First-principles data

## amorphous phase of In-Ga-Zn-O with 1:1:4 cation stoichiometry, O atom (neighbours Zn at 1.91 Å (which has 4 O), Zn at 1.93 Å (4 O), Zn at 2.02 Å (3 O), Zn at 2.14 Å (3 O); 2.83 Å from the defect) at an O vacancy (charge 0; the missing O was bonded to 4 Zn; nearest metals Zn at 1.7 Å, Zn at 1.9 Å, Zn at 1.9 Å, Zn at 3.0 Å and In at 3.4 Å)
r²SCAN results
remark: such values missed their lab check; a learned potential made the glass; the sign means little, as η is near 1
quadrupole coupling C_Q of ¹⁷O: 2.39 MHz
field-gradient asymmetry η: 0.88

## amorphous phase of In-Ga-Zn-O with 1:3:6 cation stoichiometry, O atom (bonded to 1 In and 3 Zn; 2.71 Å from the defect) at an O vacancy holding one H (charge +1; as H on metal; the missing O was bonded to 1 Ga and 3 Zn; nearest metals Zn at 1.7 Å, Zn at 1.9 Å, Zn at 2.2 Å, Ga at 2.9 Å and Zn at 2.9 Å)
LAK on r²SCAN geometries results
remark: such values missed their lab check; a learned potential made the glass
quadrupole coupling C_Q of ¹⁷O: 1.50 MHz

## amorphous InGaZnO4 of low density (4.75 g/cm³), O atom (bonded to 1 Ga and 2 Zn at 1.81 to 1.93 Å), defect-free, quenched sample 8
r²SCAN results
remark: such values missed their lab check; a learned potential made the glass
quadrupole coupling C_Q of ¹⁷O: 5.24 MHz
field-gradient asymmetry η: 0.60

## amorphous phase of In-Ga-Zn-O with 1:1:2 cation stoichiometry, O atom (bonded to 2 In and 2 Zn; 2.37 Å from the defect) at interstitial H (charge -1; as a hydroxyl; nearest metals Zn at 2.4 Å, Zn at 2.5 Å, Zn at 2.6 Å, In at 2.8 Å and Zn at 3.1 Å)
HSE06 on r²SCAN geometries results
remark: such values missed their lab check; a learned potential made the glass; it may ionize in a larger cell; metals trap two of the electrons, and in HSE06 such forms are almost never as stable as charge +1
quadrupole coupling C_Q of ¹⁷O: 0.74 MHz

## a-InZnO (In:Zn = 1:3), O atom (bonded to 5 Zn; to 4 Zn without the defect; 2.84 Å from the defect) at interstitial H (charge -1; as H on metal; nearest metals Zn at 1.7 Å, Zn at 1.7 Å, Zn at 2.6 Å, Zn at 2.6 Å and Zn at 2.7 Å)
LAK on r²SCAN geometries results
remark: such values missed their lab check; a learned potential made the glass; usually not the lowest form at this charge; the sign means little, as η is near 1
quadrupole coupling C_Q of ¹⁷O: 1.78 MHz

## amorphous In-Ga-Zn oxide (In:Ga:Zn = 2:1:2), O atom (bonded to 1 In and 3 Zn; 3.57 Å from the defect) at interstitial H (charge -1; as H on metal; nearest metals Zn at 1.8 Å, In at 1.8 Å, Zn at 3.0 Å, Ga at 3.0 Å and In at 3.0 Å)
r²SCAN results
remark: such values missed their lab check; a learned potential made the glass; usually not the lowest form at this charge; includes a lasting rearrangement of the glass
quadrupole coupling C_Q of ¹⁷O: -2.08 MHz
field-gradient asymmetry η: 0.63

## amorphous phase of In-Ga-Zn-O with 4:2:3 cation stoichiometry, O atom (bonded to 3 In and 1 Zn at 2.05 to 2.38 Å), pristine, quenched model 4
HSE06 on r²SCAN geometries results
remark: such values missed their lab check; a learned potential made the glass
quadrupole coupling C_Q of ¹⁷O: 2.23 MHz

## amorphous In-Ga-Zn oxide (In:Ga:Zn = 3:1:2), O atom (bonded to 2 In and 1 Ga; 3.13 Å from the defect) at an O vacancy holding one H (charge +1; as H on metal; the missing O was bonded to 1 In and 3 Zn; nearest metals Zn at 2.0 Å, In at 2.1 Å, Zn at 2.4 Å, Zn at 2.5 Å and Zn at 3.4 Å)
r²SCAN results
remark: such values missed their lab check; a learned potential made the glass
quadrupole coupling C_Q of ¹⁷O: 5.37 MHz
field-gradient asymmetry η: 0.60

## amorphous phase of In-Ga-Zn-O with 2:2:1 cation stoichiometry, O atom (bonded to 1 In, 1 Ga and 1 Zn at 1.82 to 2.17 Å), pristine, quenched model 6
r²SCAN results
remark: such values missed their lab check; a learned potential made the glass
quadrupole coupling C_Q of ¹⁷O: 4.50 MHz
field-gradient asymmetry η: 0.65

## amorphous phase of In-Ga-Zn-O with 2:1:1 cation stoichiometry, O atom (bonded to 1 In, 1 Ga and 2 Zn at 1.86 to 2.24 Å), pristine, quenched model 2
r²SCAN with semicore states results
remark: such values missed their lab check; a learned potential made the glass
quadrupole coupling C_Q of ¹⁷O: -2.01 MHz

## amorphous In2O3, O atom (bonded to 3 In; 3.36 Å from the defect) at an O vacancy (charge 0; the missing O was bonded to 3 In; nearest metals In at 1.8 Å, In at 1.8 Å, In at 2.5 Å, In at 3.4 Å and In at 3.7 Å)
LAK on r²SCAN geometries results
remark: such values missed their lab check; a learned potential made the glass
quadrupole coupling C_Q of ¹⁷O: 4.20 MHz

## amorphous Ga2O3 (a-Ga2O3), O atom (bonded to 3 Ga at 1.84 to 1.96 Å), pristine, quenched model 4
r²SCAN results
remark: such values missed their lab check; a learned potential made the glass
quadrupole coupling C_Q of ¹⁷O: 5.76 MHz
field-gradient asymmetry η: 0.46

## a-InZnO (In:Zn = 1:1), O atom (bonded to 4 Zn; 3.34 Å from the defect) at an O vacancy (charge 0; the missing O was bonded to 1 In and 3 Zn; nearest metals In at 1.5 Å, Zn at 1.7 Å, Zn at 2.4 Å, Zn at 2.4 Å and In at 3.4 Å)
HSE06 on r²SCAN geometries results
remark: such values missed their lab check; a learned potential made the glass
quadrupole coupling C_Q of ¹⁷O: 2.67 MHz

## a-InZnO (In:Zn = 1:5), O atom (bonded to 4 Zn at 1.92 to 2.03 Å), pristine, quenched model 2
r²SCAN with semicore states results
remark: such values missed their lab check; a learned potential made the glass
quadrupole coupling C_Q of ¹⁷O: -2.24 MHz

## a-InGaO (In:Ga = 1:1), O atom (bonded to 3 In and 1 Ga; 3.06 Å from the defect) at an O vacancy holding two H (charge +2; as one H on metal and a hydroxyl; the missing O was bonded to 1 In and 2 Ga; nearest metals Ga at 1.6 Å, In at 2.1 Å, Ga at 2.7 Å, Ga at 3.0 Å and In at 3.2 Å)
HSE06 on r²SCAN geometries results
remark: such values missed their lab check; a learned potential made the glass
quadrupole coupling C_Q of ¹⁷O: -4.18 MHz

## amorphous In-Ga-Zn oxide (In:Ga:Zn = 1:3:2), O atom (bonded to 1 In, 2 Ga and 1 Zn at 1.90 to 2.24 Å), defect-free, quenched sample 2
LAK on r²SCAN geometries results
remark: such values missed their lab check; a learned potential made the glass; the sign means little, as η is near 1
quadrupole coupling C_Q of ¹⁷O: -2.25 MHz

## a-GaZnO (Ga:Zn = 5:1), O atom (bonded to 3 Ga; 3.08 Å from the defect) at interstitial H (charge -1; as a hydroxyl; nearest metals Ga at 2.4 Å, Ga at 2.4 Å, Zn at 2.9 Å, Ga at 2.9 Å and Ga at 3.3 Å)
HSE06 on r²SCAN geometries results
remark: such values missed their lab check; a learned potential made the glass; metals trap two of the electrons, and in HSE06 such forms are almost never as stable as charge +1
quadrupole coupling C_Q of ¹⁷O: 5.78 MHz

## amorphous phase of In-Ga-Zn-O with 5:1:3 cation stoichiometry, O atom (bonded to 1 In, 2 Ga and 1 Zn; 2.64 Å from the defect) at an O vacancy (charge 0; the missing O was bonded to 3 In and 1 Zn; nearest metals Zn at 1.6 Å, In at 2.0 Å, In at 2.2 Å, In at 2.4 Å and In at 3.6 Å)
LAK on r²SCAN geometries results
remark: such values missed their lab check; a learned potential made the glass; it may ionize in a larger cell
quadrupole coupling C_Q of ¹⁷O: 2.81 MHz

## amorphous phase of In-Ga-Zn-O with 4:1:1 cation stoichiometry, O atom (bonded to 2 In and 1 Ga; 1.56 Å from the defect) at interstitial H (charge -1; as a hydroxyl; nearest metals In at 2.4 Å, In at 2.4 Å, In at 2.5 Å, In at 2.9 Å and Ga at 3.0 Å)
r²SCAN results
remark: such values missed their lab check; a learned potential made the glass; metals trap two of the electrons, and in HSE06 such forms are almost never as stable as charge +1; includes a lasting rearrangement of the glass
quadrupole coupling C_Q of ¹⁷O: 4.08 MHz
field-gradient asymmetry η: 0.27

## amorphous phase of In-Ga-Zn-O with 1:2:1 cation stoichiometry, O atom (bonded to 1 In, 1 Ga and 2 Zn; 2.64 Å from the defect) at an O vacancy (charge 0; the missing O was bonded to 1 In, 2 Ga and 1 Zn; nearest metals In at 1.4 Å, Ga at 1.8 Å, Zn at 2.5 Å, Ga at 2.5 Å and Ga at 3.5 Å)
r²SCAN results
remark: such values missed their lab check; a learned potential made the glass
quadrupole coupling C_Q of ¹⁷O: -2.82 MHz
field-gradient asymmetry η: 0.73

## amorphous phase of In-Ga-Zn-O with 3:1:1 cation stoichiometry, O atom (of a hydroxyl; neighbours In at 2.14 Å (which has 4 O), In at 2.25 Å (6 O), In at 2.40 Å (6 O); H at 0.990 Å; 0.99 Å from the defect) at interstitial H (charge +1; as a hydroxyl; nearest metals In at 2.6 Å, In at 2.7 Å, In at 2.8 Å, Ga at 2.8 Å and In at 3.0 Å)
HSE06 on r²SCAN geometries results
remark: such values missed their lab check; a learned potential made the glass
quadrupole coupling C_Q of ¹⁷O: -4.66 MHz
field-gradient asymmetry η: 0.38

## amorphous Ga-Zn oxide (Ga:Zn = 1:1), O atom (bonded to 1 Ga and 2 Zn; 3.69 Å from the defect) at an O vacancy holding two H (charge +2; as one H on metal and a hydroxyl; the missing O was bonded to 2 Ga and 1 Zn; nearest metals Ga at 1.7 Å, Ga at 2.1 Å, Zn at 2.2 Å, Zn at 3.3 Å and Zn at 3.5 Å)
r²SCAN results
remark: such values missed their lab check; a learned potential made the glass
quadrupole coupling C_Q of ¹⁷O: 4.79 MHz
field-gradient asymmetry η: 0.26

## amorphous In-Zn oxide (In:Zn = 5:1), O atom (bonded to 3 In and 1 Zn; 3.33 Å from the defect) at interstitial H (charge +1; as a hydroxyl; nearest metals In at 2.4 Å, Zn at 2.5 Å, In at 2.6 Å, Zn at 2.9 Å and In at 3.2 Å)
HSE06 on r²SCAN geometries results
remark: such values missed their lab check; a learned potential made the glass
quadrupole coupling C_Q of ¹⁷O: -3.14 MHz